Crystal	Space group	Case	Functional	Remark	Result
cubic cobalt disilicide	No. 225	Fe diffusing by the vacancy mechanism, Co-site substitutional–vacancy pair, vacancy also on the Co site	r²SCAN	-	Bader charge of Fe (at the transition state) -0.81 e; magnetic moment of Fe (at the transition state) 0 μB; relaxation volume (at the transition state) 3.3 Å³; shortest Fe-Si distance (at the transition state) 2.24 Å; shortest Fe-Co distance (at the transition state) 2.76 Å
bixbyite In2O3	Ia-3	Sn on In's site next to a vacancy of In, on the In site with 6 O neighbours at a mean 2.18 Å and the In site with 6 O neighbours at a mean 2.19 Å, net spin 1 μB at charge -1 and 0 μB at charge -2, in a metastable form at charge -2	r²SCAN	one charge is never the lowest (negative U); this method missed its lab check	transition level above valence band (-1/-2) 1.02 eV; transition level below conduction band (-1/-2) 0.65 eV
nitrided SiO2 layer on the basal faces of 4H-SiC	-	C atom (bonded to 4 Si at 1.89 to 1.90 Å; 3.2 Å from the defect's centre; 3.2 Å into the 4H-SiC from the interface at the C face (000-1) of 4H-SiC) at interstitial H (charge +1; 2.3 Å into the 4H-SiC from the interface at the C face (000-1) of 4H-SiC) in a stack	r2SCAN ΔSCF on HSE06 geometries	atoms' shifts narrowly missed their lab check; one small model of the interface	core-level C 1s binding-energy shift (relative to the mean line inside the 4H-SiC without the defect) 0.45 eV
HZO	No. 7	Al–H defect pair (Al_Zr–H_i), polar orthorhombic phase, Hf and Zr in alternate (001) planes, charge -1, spin 1/2, about C1 symmetry, nucleus: Zr with 7 O at 2.06 to 2.28 Å, 3.47 Å from the atom with the most spin	HSE	hardly checked against measurements for such a metal; this charge is never the stable one; much of the isotropic part may be the PAW potential's error; the isotropic part is numerically unsure by about 3 MHz; the orbital term is left out, and may be large; the isotropic part lacks core polarization	isotropic ⁹¹Zr hyperfine coupling a 9.80 MHz
a Ge vacancy near the interface of Al2O3 on Ge(001)	-	0.6 Å into the Ge from interface 1, the upper (001) face of Ge against Al2O3, at a site bonded to 2 Ge + 2 O, Fermi level at the VBM of Ge, against Ge	HSE	one site in one model; includes a wider rearrangement of the stack; its rebonding leaves an atom further out short of a bond; not converged with the cell's size; not checked against measurements	formation energy (charge 0) 1.90 eV
monoclinic (P21/c) Hf0.5Zr0.5O2 with Ba on 3.12% of the cation sites and compensating vacancies on 1.56% of the O sites	-	clamped to the polar phase's (001) plane at +2% biaxial strain, in its own lowest orientation, one quasi-random Zr16Hf15BaO63 cell	r2SCAN+rVV10	not checked against measurements	energy relative to the polar Pca21 film -47.8 meV per formula unit
(110) facet of MgF2	-	ligand transfer F* + AlCl(CH3)2 → CH3* + AlFCl(CH3), which hands CH3 to a top Mg atom (originally bonded to 5 F), simulation cell with a 1.58 nm² cross-section parallel to the surface	ωB97M-V//r2SCAN+rVV10	r2SCAN+rVV10 missed its lab check on barriers; a higher saddle may lie on the way; a lower path may exist; the barrier may be largely the molecule's release from another site; the saddle may be that of another motion	activation barrier (from the adsorbed state) 1.56 eV; transition-state energy (relative to the separated reactants) -0.36 eV; reverse barrier (from the adsorbed products) 0.33 eV
amorphous In-Ga-Zn-O (In:Ga:Zn = 2:1:3)	-	In atom (with a share of the trapped electrons; neighbours O at 2.07, 2.24, 2.24 and 2.61 Å; nearest metal Zn at 2.80 Å; 2.66 Å from the defect) at interstitial H (charge -1; as a hydroxyl; nearest metals Zn at 2.5 Å, In at 2.7 Å, Zn at 2.7 Å, Zn at 2.8 Å and In at 3.1 Å)	r²SCAN	not checked against measurements; a learned potential made the glass; metals trap two of the electrons, and in HSE06 such forms are almost never as stable as charge +1; includes a lasting rearrangement of the glass; without the cell's charged background, about 0.2 eV higher per unit of positive charge; with the core hole its sign may differ	initial-state In 1s binding-energy shift (relative to its element's mean in the defect-free film) 0.59 eV; initial-state In 1s binding-energy shift (relative to the same atom without the defect) 0.51 eV